Ag2InAl (C2/m) / r2SCAN / nearest neighbours (Ag–Al): 2.73 Å / nearest neighbours (Ag–In): 2.94 Å
monoclinic Cs₂Li₂US₄ (C2/m, monoclinic) / r2SCAN+rVV10 / nearest neighbours (Li–S): 2.42 Å / nearest neighbours (U–S): 2.69 Å / nearest neighbours (Cs–S): 3.53 Å
monoclinic La₂Pd₃Al₉ (C2/c, monoclinic) / r2SCAN / nearest neighbours (Pd–Al): 2.61 Å / nearest neighbours (La–Al): 3.09 Å
tetragonal NbFeRh₁₄ (P4/mmm, tetragonal) / r2SCAN / nearest neighbours (Rh–Rh): 2.68 Å / nearest neighbours (Fe–Rh): 2.69 Å / nearest neighbours (Nb–Rh): 2.70 Å
triclinic Pt₂AgAu₄ (P1, triclinic) / r2SCAN / nearest neighbours (Pt–Pt): 2.77 Å / nearest neighbours (Pt–Au): 2.83 Å / nearest neighbours (Ag–Au): 2.85 Å
YIn2 (P6/mmm) / r2SCAN / nearest neighbours (In–In): 2.85 Å / nearest neighbours (Y–In): 3.36 Å
K2Mn(SeO4)2·2H2O (P-1) / r2SCAN+U / nearest neighbours (H–O): 0.98 Å / nearest neighbours (Se–O): 1.63 Å / nearest neighbours (Mn–O): 2.16 Å / nearest neighbours (K–O): 2.75 Å
tetragonal PtCuZn₂ (P4/mmm, tetragonal) / r2SCAN / nearest neighbours (Cu–Zn): 2.65 Å / nearest neighbours (Pt–Zn): 2.65 Å
monoclinic Hf₄Ni₂SbP (Pm, monoclinic) / r2SCAN / nearest neighbours (Ni–P): 2.33 Å / nearest neighbours (Ni–Sb): 2.50 Å / nearest neighbours (Hf–Ni): 2.56 Å / nearest neighbours (Hf–P): 2.69 Å
PdPt3Ga (Cmcm) / r2SCAN / nearest neighbours (Pt–Ga): 2.65 Å / nearest neighbours (Pd–Pt): 2.72 Å
V2FePd8 (C2/m) / r2SCAN / nearest neighbours (V–Pd): 2.65 Å / nearest neighbours (Fe–Pd): 2.67 Å
tetragonal Sc₂ZnGa (P4/mmm, tetragonal) / r2SCAN / nearest neighbours (Sc–Zn): 2.88 Å / nearest neighbours (Sc–Ga): 2.90 Å